aluminum (Al) in #225, interstitial O paired with F sitting off-centre in the Al vacancy, 108-site supercell, 2.66 Å apart, sharing 1 host neighbour, F beside 3 Al, O beside 4 Al; DFT-r2SCAN; minimum O-Al distance 1.85 Å
purple plague (AuAl₂) in #225, O diffusing interstitially, at the highest saddle for diffusion in three dimensions, O next to 3 Al; DFT-r2SCAN; minimum O-Al distance 1.77 Å; separation of the oxygen atom from the closest ideal O-neighboring aluminum lattice site 1.44 Å; O hop length 1.07 Å